Calculated properties

- (100)-oriented Fe₂Co₃Ni₂ surface (space group C2/m), d_slab = 3.8 Å: HSE06 hybrid DFT net spin moment 2.0 μB per atom
- Mn4Co2SnSi (space group P-4m2): GGA-PBEsol (remark: doubtful) a 4.008 Å, lattice parameter c 5.869 Å, ρ_calc 8.530 g/cm^3, average nearest-neighbor distance ⟨dNN⟩ 2.442 Å, mean Mn–neighbor distance (8 nearest neighbors) 2.487 Å
- SnSiGe2 (space group P-4m2), neutral Sn-on-Si antisite, 32-atom cell: r2SCAN50 computed width of the largest electronic gap close to EF 2.369 eV, computed E_gap (HOMO-LUMO) 2.369 eV
- HfSnSSe₃ (space group P3m1), arsenic substituting for sulfur (As_{S}) (next to 3 Sn), substitution level 1/6: HSE06+D3(BJ) computed width of the largest electronic gap close to EF 0.681 eV, computed E_gap (HOMO-LUMO) 0.000 eV
- (10-10)-oriented Nb₂Ni₃Si Laves phase surface, d_slab = 12.5 Å: vdW-DF3-opt2 average DOS within approximately ±0.2 eV of the Fermi level 1.393 states/eV per atom
- TaNb₃C₂N₂ (space group P-6m2), neutral carbon interstitial (Cᵢ), 32-site supercell: GGA-PBEsol average DOS within approximately ±0.4 eV of the Fermi level 0.314 states/eV per atom
- Ge₃Si₃N₈ (space group P3), tin substituting for germanium (Sn_{Ge}) (site 1 of 2), substitution level 1/6: r2SCAN meta-GGA computed width of the largest electronic gap close to EF 3.610 eV, computed E_gap (HOMO-LUMO) 3.610 eV
- (100)-oriented Ba₂CaS₃ surface (space group Immm), d_slab = 8.6 Å: HSE06 hybrid DFT E_vac − E_VBM 4.6 eV
- Nb₂W₂SeTe₇ (space group P3m1), bismuth substituting for tellurium (Bi_{Te}) (site 6 of 7), substitution level 1/21: r2SCAN+rVV10 substitution energy 1.5 eV
- CaMg₄Rh (space group Pmma), silver substituting for magnesium (Ag_{Mg}) (6-fold site), substitution level 1/16: GGA-PBEsol substitution energy 0.0 eV
- WMoAl₁₀ (space group P312), tin substituting for aluminum (Sn_{Al}) (site 1 of 5), substitution level 1/30: GAM average DOS within approximately ±0.4 eV of the Fermi level 0.214 states/eV per atom
- (10-10)-oriented Sc₃Ru₂IrAl₃ surface (space group P-62m), d_slab = 5.9 Å: DFT-LDA computed VBM–CBM gap 0.0 eV
- Ni₄In₂SnBi₅ (space group P-42m): HSE06 hybrid DFT cell volume per atom 22 Å^3/atom
- HfSeTe (space group P2₁/m), 2D slab, 1L: rev-vdW-DF2 average DOS within approximately ±0.2 eV of the Fermi level 0.175 states/eV per atom
- Fe₆CoGe (space group P4/mmm), aluminum substituting for cobalt (Al_{Co}), substitution level 1/4: r2SCAN meta-GGA substitution energy -0.1 eV
- Cd₂HgS₂Te (space group I-4m2): Stillinger-Weber (force field) elastic stiffness constant C44 31.57 GPa, νH 0.299, polycrystalline longitudinal elastic wave velocity vl 3.789 km/s, transverse wave speed cT in a polycrystalline solid 2.029 km/s, Debye temperature (elastic) 223.0 K
- VWO₅ (space group P4/n): PET-OMat-S (machine-learned potential) incompressibility 36 GPa
- (10-10)-oriented Mg₆MnGa₂ surface (space group P-62m), d_slab = 13.9 Å: GGA-PBEsol (remark: not the ground state) E_surf 0.8 J/m²
- LaNi₄Cu (space group F-43m), cobalt substituting for copper (Co_{Cu}), substitution level 1/4: rMS-RPBEl (remark: doubtful: it includes the strain energy of another functional's geometry) substitution energy 0.4 eV
- AgCu5 (space group P4/mmm), (110) surface, 5.6 Å film: HISS average DOS within approximately ±0.2 eV of the Fermi level 0.293 states/eV per atom
- InGa₅P₆ (space group Pmm2): r2SCAN0 computed width of the largest electronic gap close to EF 3.056 eV, computed E_gap (HOMO-LUMO) 3.056 eV
- VPt₂S₃Se₃ (space group Cm), 2D slab, 2-layer: rev-vdW-DF2 (remark: doubtful: the smearing may have much effect on the result) net spin moment 0.1 μB per atom
- ScCu2Al (space group Fm-3m), (110) surface, 6.5 Å film: GGA-PBEsol average DOS within approximately ±0.2 eV of the Fermi level 0.588 states/eV per atom
- Sc₂CS (space group R-3m), neutral vacancy on the carbon sublattice (V_{C}), 28 atoms per supercell, pure elements as reference: GGA-PBEsol formation energy E_f 0.8 eV
- Nb3MoCN2 (space group Immm): GGA-PBEsol average DOS within approximately ±0.2 eV of the Fermi level 0.394 states/eV per atom, Hill-averaged shear modulus GH 173.0 GPa, Young's modulus (Voigt–Reuss–Hill average) 436.0 GPa, νH 0.260, polycrystalline longitudinal elastic wave velocity vl 7.917 km/s, transverse wave speed cT in a polycrystalline solid 4.510 km/s
- MgAg₃, (0001) surface slab, thickness: approx. 7 Å: HISS electron work function 4.3 eV
- MnBiSe2Br, (001) film, about 13 Å thick, with Sb for the outermost Bi: DFT-LDA net spin moment 1.0 μB per atom
- (11-20)-oriented Zr₃NbC₂N₂ surface (space group P-6m2), d_slab = 6.3 Å: PBEsol+DMFT largest screened d-shell local moment in the paramagnetic phase 0.160 μ_B, largest instantaneous d-shell magnetic moment 1.663 μ_B, m*/m_band 1.030
- SrB₂MnO₆ (space group R-3), neutral boron on the manganese site (B_{Mn}), 40-site supercell: SCAN+rVV10 computed width of the largest electronic gap close to EF 2.092 eV, computed E_gap (HOMO-LUMO) 0.000 eV
- (010)-oriented Nb₂Te₃ surface (space group P2₁/m), d_slab = 5.4 Å: GGA-PBEsol E_surf 0.7 J/m²
- RhPdNiAl (space group F-43m): SevenNet-l3i5 (machine-learned potential) formation energy from the elements -0.5 eV atom⁻¹
- (11-20)-oriented Ba₂Pt surface (space group R-3m), d_slab = 13.5 Å: GGA-PBEsol E_surf 0.6 J/m²